Computed values

We ran DD-PBE0 on HSE06 geometries on a Si–Si defect pair (Si(Zr)–Si(Zr)) in monoclinic ZrO2 (space group #14) (charge +1, spin 1/2, about C1 symmetry, nucleus: Zr with 7 O at 2.04 to 2.37 Å, 2.16 Å from the atom with the most spin) (remark: the isotropic part is numerically unsure by about 3 MHz; the isotropic part lacks core polarization) and found that its isotropic ⁹¹Zr HFCC is 8.23 MHz.

We ran r²SCAN on BN (space group P63mc) (wurtzite structure, in tension along [0001], other stresses relaxed) and found that its minimum eigenvalue of the acoustic tensor at 7.5% tensile strain is 209.8 GPa.

When a Mo atom occupying a Ga lattice site (Mo(Ga)) in monoclinic Ga2O3 (charge +2, spin 1/2, on the Ga site with 6 O at a mean 2.00 Å, about Cs symmetry, nucleus: O with 2 Ga at 1.89 to 2.07 Å and 1 Mo at 1.91 Å, 1.91 Å from the atom with the most spin, mean of 2 alike) is calculated with DD-PBE0 on HSE06 geometries, the ¹⁷O A_iso is 1.92 MHz, the uniaxial hyperfine constant b of the oxygen-17 nucleus (A∥ = a + 2b) is -8.41 MHz, the ¹⁷O NQCC is -2.06 MHz and the N↑ − N↓ in the atom's Voronoi cell is 0.043 electrons.

We ran harmonic transition-state theory on optB88-vdW//rev-vdW-DF2 on the reaction Si(CH3)2(OC(CH3)(CHC(CH3)(O)))* → acac* + Si(CH3)2* on Pt(111) (acac: acetylacetonate) (remark: the same calculation in rev-vdW-DF2 missed its lab check on barriers) and found that its decadic logarithm of the forward rate coefficient in s⁻¹ at 200 °C is 7.1, its decadic logarithm of the forward rate coefficient in s⁻¹ at 300 °C is 8.4, its decadic logarithm of the forward rate coefficient in s⁻¹ at 400 °C is 9.3 and its 300 °C reverse rate constant per site at unit coverages, log10(k/s⁻¹) is 12.8.